Compound & Space group & System & Theory & Remark & Substitutional energy [eV] \\
\hline
AgGa3As2Se2 & #115 & point defect Pb_Ga (next to 2 As and 2 Se), 1-in-12 replacement & SCAN+rVV10 & doubtful: it includes the strain energy of another functional's geometry & 1.49 \\
Ti6Al2N & P-3m1 & Zn substituting for Al, 1 in 6 & DFT (PBEsol) & - & 0.62 \\
Pd2Ni2GeSi & #99 & point defect Co_Ni, 1-in-8 replacement & r2SCAN meta-GGA & - & 0.37 \\
Sr2AuGe3 & #69 & point defect Ag_Au, 1-in-4 replacement & r2SCAN meta-GGA & - & 0.74 \\
β-LiPb & Pm-3m & In substituting for Pb, 1 in 16 & PET-OMAD-S (machine-learned potential) & - & 0.03 \\
Ta2Pd3 & I4/mmm & V substituting for Ta, 1 in 10 & r2SCAN meta-GGA & - & 0.20 \\
Sc4RuCo3 & #123 & point defect Lu_Sc (next to 8 Co), 1-in-16 replacement & r2SCAN meta-GGA & - & 0.31 \\
Sc2NiAl8 & #123 & point defect Zr_Sc, 1-in-8 replacement & rev-vdW-DF2 & doubtful: it includes the strain energy of another functional's geometry & -0.04 \\
MgCd2SeTe2 & #44 & point defect Hg_Cd (next to 2 Se and 2 Te), 1-in-10 replacement & optB88-vdW & doubtful: it includes the strain energy of another functional's geometry & 0.52 \\
Ge3SiC4 & Pm & Sn substituting for Si, 1 in 4 & DFT-LDA & doubtful: it includes the strain energy of another functional's geometry & 1.03 \\
germanium(IV) sulfide (GeS2) & #137 & point defect Ru_Ge, 1-in-8 replacement & DFT-LDA & doubtful: it includes the strain energy of another functional's geometry & 1.51 \\
LuScS2Br2 & - & point defect I_Br (next to 2 Lu) in a sheet, 1-in-12 replacement & r2SCAN+D3(BJ) & doubtful: it includes the strain energy of another functional's geometry & 0.61 \\
A15 Ta3Au & - & point defect Cu_Ta, 1-in-24 replacement & HSE06 hybrid DFT & - & 0.51 \\
Ge3Si & #51 & point defect Pb_Ge (site 3 of 3), 1-in-24 replacement & BEEF-vdW & doubtful: it includes the strain energy of another functional's geometry & 1.19 \\
Pt2CuAl & #123 & point defect Na_Al, 1-in-8 replacement & r2SCAN meta-GGA & - & 2.33 \\
calcium titanium oxide (CaTiO3) & #74 & point defect S_O (4-fold site), 1-in-24 replacement & HSE06 hybrid DFT & - & 4.34 \\
Ba2Se3 & #109 & point defect Cl_Se (5-fold site), 1-in-18 replacement & SOGGA & doubtful: it includes the strain energy of another functional's geometry & -1.42 \\
WPdNi6 & #123 & point defect Co_Pd, 1-in-4 replacement & MACE-MPA-0 (machine-learned potential) & - & 0.46 \\
GeSi4C2 & #8 & point defect Al_Si (site 5 of 8), 1-in-24 replacement & DFT-LDA & doubtful: it includes the strain energy of another functional's geometry & 0.71 \\
barium azide (BaN6) & #11 & point defect La_Ba, 1-in-4 replacement & DFT (PBEsol) & - & 1.20 \\
Ga4SeS3 & P-6m2 & Si substituting for Ga (site 3 of 4), 1 in 32 & PET-OMat-S+D3(BJ) (machine-learned potential) & - & 1.01 \\
Ta4V2Si5 & #15 & point defect Sb_Si (next to 3 Si, 5 Ta and 2 V), 1-in-20 replacement & r2SCAN meta-GGA & - & 2.38 \\
Hf2Ru6C & #225 & point defect B_C, 1-in-4 replacement & MACE-MPA-0 (machine-learned potential) & - & -0.25 \\
Ag2SnTe3 & Fdd2 & Cl substituting for Te (site 1 of 3), 1 in 12 & DFT-LDA & doubtful: it includes the strain energy of another functional's geometry & -0.62 \\